DFT results

Within Boltzmann equation in PET-OMat, on a structure that the potential relaxed and DFT didn't, Nd₂NiSiO₆ [R-3] (temperature: 300) is found to have a share of the lattice thermal conductivity that is tunnelling between modes at 300 K by the Boltzmann equation in a learned potential of 19.58 %, a share of the heat-carrying phonons' scattering that is by four-phonon collisions at 300 K by the Boltzmann equation in a learned potential of 17.9 %, a free path beyond which half of the heat is carried at 300 K by the Boltzmann equation in a learned potential of 2.8 nm, a lattice thermal conductivity along a at 300 K by the Boltzmann equation in a learned potential of 2.17 W/(m K), a lattice thermal conductivity along b at 300 K by the Boltzmann equation in a learned potential of 2.17 W/(m K) and a lattice thermal conductivity along c at 300 K by the Boltzmann equation in a learned potential of 2.38 W/(m K).
NaCaBrCl4 [Pnma] was studied in HSEsol, where its volume equals 29.8 Å³/atom.
Tl₂LuSc₅Te₁₀ [Pm] was studied in HSE06, where its calculated least direct gap equals 1.18 eV, its calculated band gap with spin-orbit coupling equals 0.90 eV, its density equals 5.88 g/cm³ and its energy above competing phases equals 7 meV/atom.
Li₆SnGeSb₆Te₁₄ [R3] was studied in r²SCAN, where its volume equals 29.3 Å³/atom.